First-principles data

crystal  case  theory  remark  result
α-cristobalite SiO2(101) with 4.9 single silanols per nm²  reaction O-H* + In(NMe2)3 → O-In(NMe2)2* + HNMe2 (first ligand exchange), 1.63 nm² cell  HSE06-D3(BJ)//r²SCAN+rVV10 with a ωB97M-V cluster correction  r2SCAN+rVV10 missed its lab check on barriers; no saddle was found; other bonds change too  overall barrier height including desorption, max(Ej − Ei) over all states i and later states j 0.95 eV
near-surface diffusion of N away from the bulk in Al/Ru-terminated RuAl(110)  least tightly bound of 4 adsorbed N per cell (5.3 per nm²), returning to its most stable surface site from its most stable site up to 2.15 Å below, with the others kept on the surface  rev-vdW-DF2 + harmonic transition-state theory  not checked against measurements  log10 k (k in s⁻¹) at 200 °C 7.7; log10 k (k in s⁻¹) at 300 °C 8.7; log10 k (k in s⁻¹) at 400 °C 9.3
amorphous LaAlO3  reaction Al-O + CH3OH → Al-OCH3 + H-O of one molecule with one Al-O bond, at one 1.75 Å bond picked as typical, with the attacked Al bonded to 4 O, and the leaving O to 2 Al and 2 La at angles of 85°, 121° and 126° to the bond, at the transition state  r²SCAN+rVV10  a learned potential made the glass; other bonds change too; the attacked bond doesn't fully break; a higher saddle may lie on the way  net Bader charge of the aluminum atom under attack 2.49 e; net Bader charge on the departing O -1.49 e; Bader effective charge of the O atom originating from the molecule -1.30 e; net atomic charge of the transferred H from Bader analysis 0.62 e
aqueous half-reaction [Ru(NH3)5(H2O)2]⁴⁺ + e⁻ ⇌ [Ru(NH3)5(H2O)]³⁺ + H2O  -  ωB97M-V/C-PCM//B3LYP-D4 with no outer waters and a literature proton hydration energy  the same calculation in ωB97M-V/SMD missed its lab check  standard electrode potential vs SHE 3.34 V
N2/Ru(0001) precovered with tmm at a density of 2.9 nm⁻²  1.02 nm² cell, tmm: trimethylenemethane  rev-vdW-DF2  -  minimum adsorbate–surface N–Ru distance 1.93 Å; intra-adsorbate N–N bond length 1.13 Å
antipolar orthorhombic (Pbca) HfO2 doped with 6.25 cat.% Sc, charge-compensated by oxygen vacancies on 1.56% of the O sites  εxx = εyy = +3% referred to the polar phase's (111) plane, this phase's own lowest-energy orientation, one SQS realization, Hf30Sc2O63  PBEsol  not checked against measurements  shortest axis of the pseudocubic unit cell 5.072 Å; intermediate edge length of the pseudocubic cell 5.104 Å; length of the longest pseudocubic cell edge 5.287 Å
aminated monoclinic HfO2(001), with 3.8 bridging NH2 and 3.8 bridging OH per nm²  band of the bend of OH bonded to two Hf and Mo (the lower in wavenumber of 2 such; 2 modes per cell) at the reacting site after the step N-H* + MoO2Cl2 → N-MoO2Cl* + HCl, 1.1 nm² cell  rev-vdW-DF2  such values missed their lab check in r2SCAN+rVV10; the product may have lower forms; less sure, as it couples to atoms that were held  intensity-weighted ⟨ν̃_harm⟩ 581 cm⁻¹
amorphous Ga-Zn oxide (Ga:Zn = 1:1)  Zn atom (bonded to 4 O; 3.28 Å from the defect) at interstitial H (charge -1; as a hydroxyl; nearest metals Zn at 2.2 Å, Zn at 2.4 Å, Ga at 2.5 Å, Ga at 3.0 Å and Ga at 3.0 Å)  LAK on r²SCAN geometries  such values missed their lab check; a learned potential made the glass; metals trap two of the electrons; includes a lasting rearrangement of the glass  ⁶⁷Zn NQCC (C_Q) 26.1 MHz